## CoCuCr4O8 (space group No. 216)
MACE-MPA-0 (machine-learned potential) results
remark: not the ground state
incompressibility: 150 GPa